The Cu_Ti defect in rutile titania [P4₂/mnm] (net spin 4 μB at charge +1 and 3 μB at charge 0) was studied in DD-r2SCAN + one-dimensional multiphonon theory with HSE06 coupling (remark: the same atoms are lower as another defect; depends on the cell's size; the host also self-traps holes; from an extrapolated curve; such values missed their lab check badly, and real capture can be far faster), where its direct nonradiative multiphonon hole capture cross section at T = 300 K, initial charge state 0 equals 9.5e-16 cm².